Crystal	Case	Functional	Remark	Result
α-cristobalite SiO2(101) with 4.9 Cl per nm²	reaction Cl* + Hf(MeCp)2Me(OMe) → OMe* + Hf(MeCp)2MeCl (Hf(MeCp)2Me(OMe) = methoxo(methyl)bis(methylcyclopentadienyl)hafnium), 1.63 nm² cell, gas at 10 Pa	transition-state theory on rev-vdW-DF2//r2SCAN+rVV10	this method missed its lab check on sticking probabilities; a higher saddle may lie on the way; an unconfirmed saddle; from a constrained structure, not a true saddle	log10 of the net turnover frequency in s⁻¹ at 150 °C, neglecting competing reactions -9.7; log10 of the net turnover frequency in s⁻¹ at 250 °C, neglecting competing reactions -8.7; log10 of the net turnover frequency in s⁻¹ at 350 °C, neglecting competing reactions -7.9; log10 of the net turnover frequency in s⁻¹ at 450 °C, neglecting competing reactions -7.4
half-monolayer Cl adsorbed in the fourfold hollows of Cu(100) (c(2×2) overlayer)	reaction Ru(tmm)(CO)3 → C7H5O3Ru* + H* (by C-H scission, on the surface's metal atoms; Ru(tmm)(CO)3 = tricarbonyl(trimethylenemethane)ruthenium), in-plane cell area 1.01 nm², pressure of the gas 10 Pa	transition-state theory on optB88-vdW//r2SCAN+rVV10	r2SCAN+rVV10 missed its lab check on sticking probabilities; a higher saddle may lie on the way; assumes that the H is carried off; with estimated vibrations	log10 of the net turnover frequency in s⁻¹ at 150 °C, neglecting competing reactions -24.0; log10 of the net turnover frequency in s⁻¹ at 250 °C, neglecting competing reactions -19.6; log10 of the net turnover frequency in s⁻¹ at 350 °C, neglecting competing reactions -16.5; log10 of the net turnover frequency in s⁻¹ at 450 °C, neglecting competing reactions -14.3
pristine TiN(100)	reaction [C6H6N]* + CCTBA → [C6H6N]Co2(CO)5(C6H10)* + CO (CCTBA = dicobalt hexacarbonyl tert-butylacetylene) at a full inhibitor layer of aniline (bound by aniline → C6H6N* + ½ H2; 4.5 per nm²), less one molecule per cell,, in-plane cell area 1.78 nm², pressure of the gas 10 Pa	transition-state theory on rev-vdW-DF2//r2SCAN+rVV10	not checked against measurements; from a constrained structure, not a true saddle; the final products' energy is unknown; with estimated vibrations	log10 of the net turnover frequency in s⁻¹ at 150 °C, neglecting competing reactions -30.4; log10 of the net turnover frequency in s⁻¹ at 250 °C, neglecting competing reactions -25.0; log10 of the net turnover frequency in s⁻¹ at 350 °C, neglecting competing reactions -21.3
clean Ru(0001)	reaction CCTBA → C12H9Co2O6* + H* (by C-H scission; CCTBA = dicobalt hexacarbonyl tert-butylacetylene) at a full inhibitor layer of (dimethylamino)trimethylsilane (bound by SiMe3(NMe2) → SiC5H14N* + ½ H2; 1.9 per nm²), less one molecule per cell,, in-plane cell area 1.57 nm², pressure of the gas 10 Pa	transition-state theory on optB88-vdW//r2SCAN+rVV10	not checked against measurements; an unconfirmed saddle; with estimated vibrations	log10 of the net turnover frequency in s⁻¹ at 150 °C, neglecting competing reactions 4.1; log10 of the net turnover frequency in s⁻¹ at 250 °C, neglecting competing reactions 4.1; log10 of the net turnover frequency in s⁻¹ at 350 °C, neglecting competing reactions 4.0
β-Si3N4(0001) with 6.0 OH and 6.0 NH per nm², carrying the product of Mo(cht)(CO)3 → Mo(cht)(CO)2* + CO	reaction Mo(cht)(CO)2* + H2 → Mo(cht)(CO)2(H2) (which leaves the surface), in-plane cell area 1.50 nm², pressure of the gas 10 Pa	transition-state theory on HSE06-D3(BJ)//r2SCAN+rVV10	not checked against measurements; the precursor's own reaction is doubtful; the slab has a lower form	log10 of the net turnover frequency in s⁻¹ at 150 °C, neglecting competing reactions -3.8; log10 of the net turnover frequency in s⁻¹ at 250 °C, neglecting competing reactions -2.4; log10 of the net turnover frequency in s⁻¹ at 350 °C, neglecting competing reactions -1.4; log10 of the net turnover frequency in s⁻¹ at 450 °C, neglecting competing reactions -0.6
clean W(110)	reaction CoCp2 → C10H9Co* + H* (by C-H scission; CoCp2 = bis(cyclopentadienyl)cobalt), in-plane cell area 1.13 nm², pressure of the gas 10 Pa	transition-state theory on optB88-vdW//r2SCAN+rVV10	r2SCAN+rVV10 missed its lab check on sticking probabilities; the adsorbed molecule has a nearly broken bond	log10 of the net turnover frequency in s⁻¹ at 150 °C, neglecting competing reactions 4.3; log10 of the net turnover frequency in s⁻¹ at 250 °C, neglecting competing reactions 4.2; log10 of the net turnover frequency in s⁻¹ at 350 °C, neglecting competing reactions 4.2; log10 of the net turnover frequency in s⁻¹ at 450 °C, neglecting competing reactions 4.2
amorphous HfO₂ with 6.7×10¹⁴ OH/cm²	reaction C8H11O3Si* + H* → C8H12O3Si at a full inhibitor layer of trimethoxy(phenyl)silane (bound by SiPh(OMe)3 + H* → SiC8H11O2* + CH4O; 2.5 per nm²), simulation cell cross-section 1.19 nm²	transition-state theory on optB88-vdW//r2SCAN+rVV10	r2SCAN+rVV10 missed its lab check on layers' densities and losses; an unconfirmed saddle; one patch of a glass that a learned potential made; the loss may only thin the layer; with estimated vibrations	log10 of the net turnover frequency in s⁻¹ at 150 °C, neglecting competing reactions -5.2; log10 of the net turnover frequency in s⁻¹ at 250 °C, neglecting competing reactions 0.0; log10 of the net turnover frequency in s⁻¹ at 350 °C, neglecting competing reactions 3.4; log10 of the net turnover frequency in s⁻¹ at 450 °C, neglecting competing reactions 5.2
Mo(110) + (2×1)-O(3-fold hollow) at θ = 1/2	reaction Ru(tmm)(CO)3 → RuC6H6O2* + CO* (Ru(tmm)(CO)3 = tricarbonyl(trimethylenemethane)ruthenium) at a full inhibitor layer of aniline (bound by aniline → C6H6N* + ½ H2; 3.9 per nm²), in-plane cell area 1.82 nm², pressure of the gas 10 Pa	transition-state theory on rev-vdW-DF2//r2SCAN+rVV10	not checked against measurements; a higher saddle may lie on the way; from a constrained structure, not a true saddle; the inhibitors move aside, over an unknown barrier; the product can fall back, so it assumes a further step that takes 1 s; with estimated vibrations	log10 of the net turnover frequency in s⁻¹ at 150 °C, neglecting competing reactions -36.3; log10 of the net turnover frequency in s⁻¹ at 250 °C, neglecting competing reactions -32.2; log10 of the net turnover frequency in s⁻¹ at 350 °C, neglecting competing reactions -29.5